Formula; Space group; Functional; Result; experimental value
gallium phosphite; P6_3/m, #176; DFT (r2SCAN); "theoretical derivative of the smallest direct gap with respect to ln V -1.32 eV; B 30.1 GPa"; -
AgCrHfS4; P2/m; DFT (r2SCAN); "theoretical derivative of the smallest direct gap with respect to ln V 3.72 eV; d ln μ/d ln V of the magnetic moment μ 0.18; B 56.4 GPa"; -
CuMg2V2O8; P2_1/c, #14; DFT (r2SCAN); "theoretical derivative of the smallest direct gap with respect to ln V 2.83 eV; d ln μ/d ln V of the magnetic moment μ 0.06; B 114 GPa"; -
NaCa2Al4(CO3)4(OH)8Cl; P4/nmm, #129; r²SCAN+rVV10; "theoretical derivative of the smallest direct gap with respect to ln V -4.55 eV; B 78.2 GPa"; -
SrB2S4; R-3; DFT (r2SCAN); "theoretical derivative of the smallest direct gap with respect to ln V 2.38 eV; B 24.1 GPa"; -
RbZn4(BO3)3; P2/c, #13; DFT (r2SCAN); "theoretical derivative of the smallest direct gap with respect to ln V -1.65 eV; B 53.6 GPa"; -
LaBr2Cl; P21/m; r²SCAN+rVV10; "theoretical derivative of the smallest direct gap with respect to ln V -1.55 eV; B 33.6 GPa"; -
wurtzite aluminum antimonide; -; r²SCAN+rVV10; "theoretical derivative of the smallest direct gap with respect to ln V -2.79 eV; B 57.3 GPa"; AlSb (F-43m): bulk modulus = 59.2 GPa
LaAsO3; R3m; DFT (r2SCAN); "theoretical derivative of the smallest direct gap with respect to ln V -1.04 eV; B 27.0 GPa"; -
Ga3AsTe2Se; Cm, #8; r²SCAN+rVV10; "theoretical derivative of the smallest direct gap with respect to ln V -5.10 eV; B 41.7 GPa"; -
K7NbAs4; Pmn2_1, #31; r²SCAN+rVV10; "theoretical derivative of the smallest direct gap with respect to ln V -1.76 eV; B 19.2 GPa"; -
lead ferrocyanide; P-3, #147; r²SCAN+rVV10; "theoretical derivative of the smallest direct gap with respect to ln V -0.20 eV; B 20.5 GPa"; -